r2SCAN predicts that the Sr₄IrO₆(101̄1) surface (R3̄c, no. 167) (Sr termination above 2 O, from the bulk band edges) has an electron affinity of 2.94 eV. r2SCAN+U predicts that the (100) surface of Rb8Fe2O7 (P21/c) (ending in O over Rb, from the bulk band edges) has an electron affinity of 0.46 eV. HSE06 gives the K₂HfF₆(111) surface (Fm3̄m, no. 225) (KF₃ termination above Hf, from the bulk band edges) an electron affinity of 0.62 eV. r2SCAN predicts that the IrSbP(010) surface (P2₁/c, no. 14) (P termination above Sb, from the bulk band edges) has an electron affinity of 4.39 eV. r2SCAN predicts that the Ba₂CuWO₆(101) surface (I4/mmm, no. 139) (half a layer of Cu termination above BaO₂, from the bulk band edges) has an electron affinity of 3.18 eV. HSE06 predicts that the weberite-type Na₂NiCrF₇(110) surface (half a layer of F termination above F and 2 F, from the bulk band edges) has an electron affinity of 2.83 eV. HSE06 gives the (01-12) surface of LaAlH6 (R-3m) (ending in H over 2 H, from the bulk band edges) an electron affinity of 3.14 eV. HSE06 gives the ternary skutterudite Rh₂Ge₃Se₃(011̄2) surface (R3̄, no. 148) (2 Ge termination above 2 Se, from the bulk band edges) an electron affinity of 3.81 eV. r2SCAN gives the low-BaSi₂O₅(110) surface (O termination above O and SiO, from the bulk band edges) an electron affinity of 2.15 eV. HSE06 gives the K₂LiAlP₂(101) surface (Ibam, no. 72) (KP termination above LiAl, from the bulk band edges) an electron affinity of 1.17 eV. r2SCAN+rVV10 predicts that the (010) surface of CsCdAuS2 (Cmme) (ending in half a plane of Cs over S, from the bulk band edges) has an electron affinity of 0.25 eV. r2SCAN gives the SrSnO₃(011) surface (Imma, no. 74) (Sr termination above 2 O, from the bulk band edges) an electron affinity of 2.58 eV.